Computed values

- non-crystalline InGaZnO4, Ga atom (bonded to 4 O; 3.68 Å from the defect) at an O vacancy holding two H (charge 0; as two H on metals; the missing O was bonded to 3 In and 1 Ga; nearest metals Ga at 1.7 Å, In at 2.1 Å, In at 2.3 Å, In at 2.6 Å and Zn at 3.4 Å): LAK on r2SCAN geometries (remark: such values missed their lab check; a learned potential made the glass) ⁷¹Ga NMR quadrupolar coupling parameter C_Q 23.3 MHz